When a vacancy of O next to a vacancy of O in hexagonal La2O3 [P-3m1] (charge +1, spin 1/2, on the O site with 6 La at a mean 2.73 Å and the O site with 4 La at a mean 2.39 Å, about Cs symmetry, nucleus: La with 6 O at 2.33 to 2.76 Å, 3.75 Å from the atom with the most spin) is calculated with DD-PBE0 on HSE06 geometries (remark: hardly checked against measurements for such a metal; the orbital term is left out, and may be large; the isotropic part lacks core polarization), the isotropic HFCC for lanthanum-139 is -95.4 MHz and the b(¹³⁹La) (A∥ = a_iso + 2b) is -9.35 MHz.